Simulation summary

Q: What does r²SCAN give for Zr2Ir in I4/mcm (+3% shear strain between [100] and [001])?
A: The nearest-neighbor distance averaged over all atoms is 2.774 Å, the min. Zr–1NN distance is 2.774 Å and the distance from zirconium to the furthest atom in its first coordination sphere is 3.735 Å.

Task: estimate the HSE result for Zn$_2$BeCdO$_4$ in I$\bar{4}$2m (remark: without LO-TO splitting).
Answer: highest Γ-point phonon frequency 664 cm-1